{"formula": "Ti4SnC2Bi", "sg": "P-6m2", "xc": "r²SCAN", "mean interband ε2 from 800 to 2500 nm": 32}